When 1-methoxy-2-methyl-2-propanol adsorbed on α-cristobalite SiO2(101) with 4.9 single silanols per nm² (associative (non-dissociative) adsorption at 0.61 nm⁻²) is calculated with r2SCAN+rVV10, the deformation energy of the surface is 0.21 eV, the deformation energy of the adsorbate is 0.19 eV, the interaction energy of the deformed adsorbate and surface is -1.51 eV and the nonlocal dispersion term of the adsorption energy is -0.32 eV.